First-principles data

| Crystal | Case | Method | Remark | Result |
|---|---|---|---|---|
| bare Mo(110) | C atom (in CO; bonded to O, and to 3 Mo of the surface) of reacted tricarbonyl(2,3-dimethylbutadiene)ruthenium (split into C8H10O2Ru (on Mo) and CO (on Mo)), coverage 0.89 per nm² | RPBE ΔSCF on r²SCAN+rVV10 geometries | its lab check passed, but had no case like this; other products may be lower | C 1s XPS peak position on a Fermi-referenced binding-energy scale calibrated with one measured line 284.82 eV |
| amorphous Al2O3 with 7.2 F per nm² | C atom (bonded to 2 H, C and Al; one of 2 alike) of intact adsorbed AlEt3, coverage 0.90 per nm² | HSE06 ΔSCF on r²SCAN+rVV10 geometries | its lab check passed, but had no case like this; one small patch, and a learned potential made the glass; the surface is metastable, as it has a lower form; partly dissociated, with a bond stretched by over 18%; a bond of the surface opens | BE(C 1s) relative to E_vac of the surface prior to adsorption (single-line experimental calibration) 289.70 eV |
| Cl-terminated Si(100)-(2×1) (one Cl per dimer atom) | C atom (in CH3; bonded to 3 H, and to Si of the surface) of reacted AlMe2(OiPr) (split into C4H10AlClO (with Cl from the slab, with no bond to the surface) and CH3 (on Si)), adsorbed at a surface density of 0.85 × 10¹⁴ per cm² | PBEsol ΔSCF on r²SCAN+rVV10 geometries | its lab check passed, but had no case like this; other products may be lower | BE(C 1s) relative to E_vac of the surface prior to adsorption (single-line experimental calibration) 289.29 eV |
| SiO2(101) (α-cristobalite, 4.9 Si–CH3 nm⁻²) | surface C atom (bonded to 3 H, and to O of the adsorbate; 0.3 Å above the adsorbate-free surface's top heavy atom) beside reacted atomic O (turned into CH3O (with CH3 from the slab, on Si)), adsorbed at a surface density of 0.61 × 10¹⁴ per cm² | HSE06 ΔSCF on r²SCAN+rVV10 geometries | its lab check passed, but had no case like this; other products may be lower | BE(C 1s) relative to E_vac of the surface prior to adsorption (single-line experimental calibration) 291.62 eV |